Computed values

Formula; Space group; System; Theory; Remark; Result
HfNb5N6; P-6m2; [11-20] axis strained uniaxially by +2.4%; PBEsol; -; "near-Fermi-level density of states (DOS, window half-width ≈ 0.4 eV) 0.255 states/eV per atom; energy relative to the unstrained structure 9.090 meV per atom; tension-positive uniaxial stress 11.79 GPa"
PbRuO3; Imma; -; LDA; -; "near-Fermi-level density of states (DOS, window half-width ≈ 0.4 eV) 0.750 states/eV per atom; spin polarization near E_F -11.47 %; maximum spin magnetic moment on a single atom 0.603 μ_B"
Au5Pd3Sn8; P-3m1; ε_biax = +0.75% in the (0001) plane; WC; -; near-Fermi-level density of states (DOS, window half-width ≈ 0.4 eV) 0.389 states/eV per atom
Pt4S3Se3Te2; Pm; -1.6% uniaxial strain along [010]; r²SCAN; -; near-Fermi-level density of states (DOS, window half-width ≈ 0.4 eV) 0.183 states/eV per atom
Sc8P3I3; C2/m; [001] axis strained uniaxially by -0.5%; PBE; -; "near-Fermi-level density of states (DOS, window half-width ≈ 0.4 eV) 0.811 states/eV per atom; energy relative to the unstrained structure 0.101 meV per atom; tension-positive uniaxial stress -0.326 GPa"
MnFeP2; Cm; -; PBEsol; -; "near-Fermi-level density of states (DOS, window half-width ≈ 0.4 eV) 0.736 states/eV per atom; spin polarization near E_F -13.07 %; maximum spin magnetic moment on a single atom 0.604 μ_B; relative energy vs. Pmn21 ordering 4.520 meV per atom"
Li4Sr; P63/mmc; [0001] axis strained uniaxially by -1.2%; WC; -; near-Fermi-level density of states (DOS, window half-width ≈ 0.4 eV) 0.614 states/eV per atom
ScTaSbP; P-6m2; +2.4% uniaxial strain along [0001]; PBEsol; -; "near-Fermi-level density of states (DOS, window half-width ≈ 0.4 eV) 0.437 states/eV per atom; energy relative to the unstrained structure 3.688 meV per atom; tension-positive uniaxial stress 2.326 GPa"
NbW3S8; P-6m2; ε_biax = +2.4% in the (0001) plane; GFN1-xTB (tight binding); doubtful: the average over energy may be far from the value at the Fermi level itself, and can even change the other way; near-Fermi-level density of states (DOS, window half-width ≈ 0.4 eV) 0.262 states/eV per atom
Ba2CaNb3O9; Cmmm; [100] axis strained uniaxially by -1%; PBE; -; near-Fermi-level density of states (DOS, window half-width ≈ 0.4 eV) 0.235 states/eV per atom
TiTa5Al2C4; P3m1; -0.8% uniaxial strain along [11-20]; PBEsol; -; near-Fermi-level density of states (DOS, window half-width ≈ 0.4 eV) 0.273 states/eV per atom
ZrCSi2Te8; P3m1; -; r²SCAN; -; near-Fermi-level density of states (DOS, window half-width ≈ 0.4 eV) 0.607 states/eV per atom
Ti2Co21B6; Fm-3m; -; rVV10; -; "near-Fermi-level density of states (DOS, window half-width ≈ 0.4 eV) 1.068 states/eV per atom; spin polarization near E_F -41.53 %; maximum spin magnetic moment on a single atom 1.563 μ_B"
NbW3S4Se4; Pm; [010] axis strained uniaxially by +1.5%; LAK; -; near-Fermi-level density of states (DOS, window half-width ≈ 0.4 eV) 0.220 states/eV per atom
C14 ScFe2; P63/mmc; ferromagnetic order; WC; -; "near-Fermi-level density of states (DOS, window half-width ≈ 0.4 eV) 0.959 states/eV per atom; spin polarization near E_F 3.38 %; maximum spin magnetic moment on a single atom 1.454 μ_B"
CoNiSi4; R-3m; ε_biax = +3% in the (10-10) plane; PW91; -; near-Fermi-level density of states (DOS, window half-width ≈ 0.4 eV) 0.247 states/eV per atom